Calculated properties

crystal, case, functional, remark, "ΔE_VBM (doped − undoped, lowest sublevel, minority spin) [eV]", minority-spin spectral weight carried by the lowest level arising from the splitting of the valence band maximum (VBM) [%], "ΔE on doping, 2nd-lowest split VBM level (minority spin) [eV]", VBM spectral weight in the second lowest of its split levels (minority spin) [%]
Si (Fd-3m) substitutionally doped with 1.5×10²¹ cm⁻³ Cd (3.12 at.%), "periodically doped with neutral impurities, r2SCAN cell parameters from before doping, excluding SOC", HSE06 on r2SCAN geometries, not checked against measurements; its carriers are neither clearly free nor bound; the valence band edge is ill-defined, -0.567, 42, 0.925, 53